Calculated properties

r²SCAN gives Zn6Au2La (P4/mmm) a colour CIELAB (L*) of 87, a colour CIELAB (a*) of -5, a colour CIELAB (b*) of 2 and a colour CIELAB (C*) of 5. r²SCAN predicts that Ag2PtPd (R3m) has a colour CIELAB (L*) of 81, a colour CIELAB (a*) of 2, a colour CIELAB (b*) of 6 and a colour CIELAB (C*) of 6. r²SCAN gives CaCuSb (P-6m2) a colour CIELAB (L*) of 76, a colour CIELAB (a*) of -1, a colour CIELAB (b*) of -1 and a colour CIELAB (C*) of 1. r²SCAN predicts that Hg2K3 (Immm) has a colour CIELAB (L*) of 86, a colour CIELAB (a*) of 0.00, a colour CIELAB (b*) of 27 and a colour CIELAB (C*) of 27.